Calculated properties

When a free-standing 2D crystal of ordered Sn₀.₅Ge₀.₅Sb₂Te₄ (-1% uniaxial strain along the shortest lattice vector) is calculated with HSE03, the calculated Eg^dir is 0.909 eV.